Simulation summary

formula  system  theory  remark  result
Ge-I  nearest-neighbor O(i)–N(Ge) pair, at the measured lattice, charge 0, spin 1/2, about C1 symmetry, nucleus: N with 3 Ge at 1.92 to 1.97 Å, part of the defect, 3.03 Å from the atom with the most spin  HSE  -  ¹⁴N HFC principal value A_ii (lowest in magnitude) 34.3 MHz; intermediate-magnitude principal value of the ¹⁴N hyperfine tensor 34.4 MHz; largest-magnitude principal value of the ¹⁴N hyperfine tensor 46.0 MHz; core-polarization correction to the ¹⁴N Fermi-contact hyperfine coupling -3.40 MHz
amorphous indium gallium zinc oxide with an atomic ratio of In:Ga:Zn = 1:2:1  O atom (bonded to 1 In and 2 Ga at 1.88 to 2.15 Å), non-defective cell, melt-quench realization 8  LAK on r²SCAN geometries  such values missed their lab check; a learned potential made the glass  C_Q (e²qQ/h) of ¹⁷O -4.00 MHz
α-cristobalite SiO2(101) with 4.9 single silanols per nm²  band of the O-C stretch of CH2 bonded to C and O (mixed with the C-C stretch of CH3 bonded to C; the 3rd highest in wavenumber of 3 such; one mode per cell) at the reacting site after the step O-H* + Hf(OEt)4 → O-Hf(OEt)3* + EtOH, 1.6 nm² cell  GGA-PBEsol  such values missed their lab check in r2SCAN+rVV10; the product may have lower forms  band position (harmonic approximation) 1072 1/cm
Si vacancy near the interface of nitridated SiO2 with the polar faces of 4H-SiC  3.2 Å into the 4H-SiC from interface 1, the Si face, (0001), of 4H-SiC against nitrided SiO2, at a site bonded to 4 C  r²SCAN  one site in one model; a metastable level in HSE06; the defect moves or rebonds away from this site; its rebonding leaves an atom further out short of a bond; the same calculation in HSE06 missed its lab check  +1/-1 trap level above the valence band edge of 4H-SiC 1.33 eV